Calculated properties

Crystal, Case, Functional, Ge height above the topmost atoms of the clean surface [Å], Ge displacement from the ideal lattice site [Å], d_min(Ge–Si) [Å], d_min(Ge–Ni) [Å], q_Bader(Ge) [e], Δr_max (host atoms) [Å]
NiSi(010) slab with one Ge atom substituted at the Ni site 3.3 Å below its Ni/Si-terminated surface, axes b < a < c, rev-vdW-DF2, -3.22, 0.12, 2.46, 2.59, -0.12, 0.31